HSEsol predicts that Cs2PtSb2 (Cmcm) has a theoretical energy gap of 1.35 eV.
GGA-PBE predicts that MgHf2Pd2 (P4/mbm) has a theoretical energy gap of 0.00 eV.
GGA-PBE predicts that CaTiN2 (P2_1/c) has a theoretical energy gap of 2.28 eV.
HSE06 hybrid DFT gives Sr3Mn2Sb2Te2 (P-3m1) a theoretical energy gap of 1.20 eV.